Simulation summary

Within HSE, the Li-N pair (Li_{i}–N_{O}) in m-HfO2 (remark: N_O–Li_i(+6) may not be converged; N_O(+5) may not be converged) is found to have an Eb (> 0 is attractive) for N_{O} (q = +5) + Li_{i} (q = +1) -> (N_{O}-Li_{i}) (q = +6) of -0.32 eV.